Computed values

| Formula | System | Functional | Remark | Minimum adsorbate–surface Cl–Nb distance [Å] |
|---|---|---|---|---|
| Cl(ads) on NbSi2(10-12) (Si termination, N(CH3)2 precoverage 3.9 nm⁻²) | A = 1.53 nm² | rev-vdW-DF2 | the surface itself rearranges | 2.51 |